DFT results

[r²SCAN+rVV10] SiH3(NMe2) adsorbed on bare monoclinic ZrO2(001), adsorbed without dissociation, 0.93/nm² (remark: the surface is metastable, as it has a lower form; at best metastable, as a reacted form is lower in r2SCAN+rVV10): adsorbate net charge from Bader analysis = 0.39 e, adsorption-induced vacuum level shift = -0.37 eV
[transition-state theory on RPBE with r²SCAN+rVV10's prefactor] one Rh adatom at the A step of Re(0001), the step with a square microfacet (remark: the same calculation in r2SCAN+rVV10 missed its lab check on barriers): terrace hopping rate per path at 25 °C = 8200 s⁻¹, terrace hopping rate per path at 100 °C = 440000 s⁻¹, terrace hopping rate per path at 250 °C = 4.1e+07 s⁻¹, terrace hopping rate per path at 400 °C = 5.1e+08 s⁻¹
[RPBE//rev-vdW-DF2] CH₂CNCH₂* → CH₂NCCH* + H* step on the (001) face of Al/Cu-terminated η2-CuAl, indexed with b < c < a: energy barrier for the surface reaction from the adsorbed initial state = 1.71 eV
[HSE06 on r²SCAN+rVV10 geometries] zinc blende AlN with C on 4.17% of the anion sites and O on 4.17% of the anion sites, supercell of Al₄₈C₂N₄₄O₂, σij = 0 for all components (remark: not checked against measurements): valence-band-edge shift from the wurtzite phase, referenced to the anions = -0.06 eV, E_CBM − E_CBM(wurtzite), aligned at the anions = -1.26 eV
[r²SCAN-D4/SMD//B3LYP-D4] water-induced Si–Cl bond scission in the Si(SiH₃)₃–Cl cluster model of post-halogen-etch Si in aqueous media, no further explicit waters, etchant at 1 mol/L, direct path with no adduct (remark: this method missed its lab check; the change with temperature is unreliable): base-10 logarithm of the per-bond Eyring rate (s⁻¹) in neat water at 80 °C = -3.2, base-10 logarithm of the per-bond Eyring rate (s⁻¹) in neat water at 160 °C = -1.0
[r2SCAN meta-GGA] a-In–Ga–Zn–O with cation ratio In:Ga:Zn = 1:2:1, O atom (bonded to 3 Ga; 3.87 Å from the defect) at an O vacancy (charge 0; the missing O was bonded to 1 In, 1 Ga and 1 Zn; nearest metals Ga at 1.7 Å, In at 1.8 Å, Zn at 1.9 Å, Ga at 3.7 Å and In at 4.0 Å) (remark: such values missed their lab check; a learned potential made the glass): C_Q(¹⁷O) = 4.89 MHz, η (EFG) = 0.43
[PBE0-D3(BJ)//ωB97X-D3(BJ)] the gas-phase dissociative ionization e⁻ + CoCp(CO)(py) → Co(CO)(py) + Cp⁺ + 2 e⁻, py: pyridine (remark: not checked against measurements; a ground state's spin is unsure): 0 K thermochemical threshold energy = 11.05 eV
[HSE06 hybrid DFT] beta-Si₃N₄ in No. 176, aluminum–hafnium defect pair (Al_Si–Hf_Si), charge 0, spin 1/2, about Cs symmetry, nucleus: Si with 4 N at 1.69 to 1.77 Å, 3.39 Å from the atom with the most spin, mean of 2 alike: N↑ − N↓ in the atom's Voronoi cell = 0.000 electrons, s contribution to the site's PAW-sphere spin magnetisation = -0.001 electrons, spin-up minus spin-down p occupation in the atom's PAW sphere = -0.001 electrons, d-orbital spin population in the atom's PAW sphere = 0.001 electrons